First-principles data

Mo (Im-3m, no. 229), copper as a solute on the (110) face, Cu adatom at the step of unreconstructed vicinal (5 4 -1), 11.5 Å wide terraces, one Cu every 8.1 Å along the [1-11] step direction by GGA-PBEsol → height above the unrelaxed step edge -0.27 Å, offset from the unrelaxed step edge towards the lower terrace 2.39 Å, shortest Cu-Mo distance 2.46 Å
amorphous mixed oxide of indium, gallium and zinc in the atomic proportions 2:1:1, O atom (bonded to 2 In, 1 Ga and 1 Zn; 2.86 Å from the defect) at interstitial H (charge -1; as H on metal; nearest metals Ga at 1.8 Å, In at 2.1 Å, Zn at 2.6 Å, Zn at 2.7 Å and In at 3.0 Å) by HSE06 on r2SCAN geometries (remark: such values missed their lab check; a learned potential made the glass; usually not the lowest form at this charge) → quadrupole coupling C_Q of ¹⁷O 3.00 MHz
Na3Hg2 (P42/mnm), r2SCAN structure by r2SCAN + spin-orbit coupling + Boltzmann transport with a constant relaxation time (remark: the same calculation in r2SCAN missed its lab check on Hall coefficients for a constant mean free path; so anisotropic that a polycrystal's value can lie far from the mean) → ordinary weak-field Hall coefficient at 295 K (negative if electron-like) (field along a) 3.39 ×10⁻¹⁰ m³/C, ordinary weak-field Hall coefficient at 295 K (negative if electron-like) (field along c) -14.4 ×10⁻¹⁰ m³/C, ordinary weak-field Hall coefficient at 295 K (negative if electron-like) (averaged over directions) -2.53 ×10⁻¹⁰ m³/C
perovskite BaTiO3 with 4 Sn for Ti in 8 formula units, one quasi-random cell, stress-free, space group Cc by r2SCAN+rVV10 (remark: not checked against measurements) → calculated band gap 3.25 eV
amorphous In-Ga-Zn oxide (In:Ga:Zn = 3:1:2), In atom (bonded to 6 O at 2.15 to 2.28 Å), defect-free, quenched sample 4 by HSE06 on r2SCAN geometries (remark: such values missed their lab check, which had only other elements; a learned potential made the glass) → quadrupole coupling C_Q of ¹¹⁵In 173 MHz
polar orthorhombic (Pca21) Hf0.5Zr0.5O2 with Pb on 3.12% of the cation sites and compensating vacancies on 1.56% of the O sites, zero stress, one Zr16Hf15PbO63 special quasirandom structure (SQS) by r2SCAN+rVV10 → mean Bader charge of Pb 1.37 e, mean Bader charge of Hf 2.73 e, mean Bader charge of Zr 2.69 e, mean Bader charge of O -1.35 e
N on O's site in amorphous In-Ga-Zn oxide (In:Ga:Zn = 1:4:1), at an O site originally bonded to Ga at 1.81 Å, Ga at 1.93 Å, Ga at 1.94 Å by HSE06 (relaxed in HSE06) (remark: a learned potential made the glass; not checked against measurements, and a related check on crystals missed; one site in one model; includes a lasting rearrangement of the glass) → transition level below conduction band (0/-1) 1.76 eV, transition level above valence band (+1/-1) 1.82 eV, transition level above valence band (0/-1) 1.49 eV
splitting of IrCl(CO)2* into co-products IrCl(CO)* and CO* on the (111) face of iridium by harmonic transition-state theory on rev-vdW-DF2 (remark: this method missed its lab check on barriers) → log10 of the forward rate constant in s⁻¹ (200 °C) 8.8, log10 of the forward rate constant in s⁻¹ (300 °C) 9.6, log10 of the forward rate constant in s⁻¹ (400 °C) 10.1, log10 of the backward rate constant in s⁻¹ (300 °C, per site at unit coverages) 6.1
3C-SiC (F-43m, no. 216), H interstitial defect, 3C polytype, charge 0, spin 1/2, about Cs symmetry, nucleus: C with 4 Si at 1.89 Å, 5.11 Å from the atom with the most spin by HSE (remark: this charge is never the stable one; the cell is far too small for this state) → principal ¹³C hyperfine value (smallest in size) 20.0 MHz, principal ¹³C hyperfine value (middle in size) 20.0 MHz, principal ¹³C hyperfine value (largest in size) 20.2 MHz, core-polarization part of the isotropic ¹³C hyperfine coupling 0.61 MHz
amorphous Ga2O3, O atom (bonded to 3 Ga at 1.83 to 2.07 Å), defect-free, quenched sample 1 by HSE06 on r2SCAN geometries (remark: such values missed their lab check; a learned potential made the glass) → quadrupole coupling C_Q of ¹⁷O 6.94 MHz
NbReSi (Ima2, no. 46), r2SCAN-relaxed structure, c < a < b by r²SCAN → product ρλ of resistivity and mean free path (constant mean free path, along a) 32.5 ×10⁻¹⁶ Ω m², product ρλ of resistivity and mean free path (constant mean free path, along b) 36.2 ×10⁻¹⁶ Ω m², product ρλ of resistivity and mean free path (constant mean free path, along c) 45.9 ×10⁻¹⁶ Ω m², product ρλ of resistivity and mean free path (constant mean free path, from the conductivity's mean over directions) 37.4 ×10⁻¹⁶ Ω m²
Na atom inserted into amorphous SiO2, charge state q = +1, arithmetic mean over cells by r2SCAN+rVV10 on r2SCAN geometries (remark: the same calculation in r2SCAN missed its lab check; a learned potential made the glass) → barrier to migrate 10 Å from its lowest site 0.46 eV
gaseous MnC12H29N3, the monomer of Mn2(C8H19N2)2(NEt2)2 (C8H19N2 has SMILES CC[N-]C(C)(C)CN(C)C), from the crystal with space group P-1, 2 formula units per primitive cell by rev-vdW-DF2 (remark: the crystal's bond lengths may be wrong, to judge by measurements) → dipole moment 2.81 D
the gas-phase dissociative ionization e⁻ + C6HF5 → C6F5 + H⁺ + 2 e⁻, parent molecule: pentafluorobenzene by r2SCAN-D4//ωB97X-D3(BJ) → thermochemical threshold energy at 0 K 18.44 eV
bare Ru(0001) slab, reaction Hf(NEtMe)4 → C12H31HfN4* + H* (by C-H scission; Hf(NEtMe)4 = tetrakis(ethylmethylamido)hafnium) at a full inhibitor layer of 3-hexyne (bound by hexyne → C6H9* + ½ H2; 3.2 per nm²), 1.57 nm² of surface per supercell by r2SCAN+rVV10 (remark: not checked against measurements) → transition-state energy (relative to the separated reactants) 1.15 eV, activation barrier (from the adsorbed state) 2.00 eV, shift of the transition-state energy by the inhibitor (inhibited less uninhibited surface, each at its best site) 4.60 eV, reaction energy (from the separated reactants to the adsorbed products) 0.45 eV
aqueous conversion of [Sn(NO3)(H2O)3]⁺ (roughly square pyramidal, singlet, ligand bound by 2 O) to [Sn(NO3)(H2O)4]⁺ (square pyramidal, singlet, ligand bound by 1 O), balanced by liquid water; ligand, in any protonation state: nitrate by PBE0-D3(BJ)/SMD//B3LYP-D4 with no outer waters (remark: not checked against measurements) → standard Gibbs energy change at 25 °C 15.9 kJ/mol